rutile MoO2 (P4_2/mnm, No. 136), [110], [001] shear strain component = +2.4% by optB88-vdW -> magnetization M 0.65 μB/atom
WNi4 (I4/mmm, No. 139), using the WRh4 cell parameters by r²SCAN -> magnetization M 0.58 μB/atom
ScMn3Pb2 (P-3m1, No. 164) by GGA-PBEsol (remark: not the ground state) -> magnetization M 1.03 μB/atom
Cs2MnF2Cl4 (I4/mmm) by DD-r2SCANH -> magnetization M 0.33 μB/atom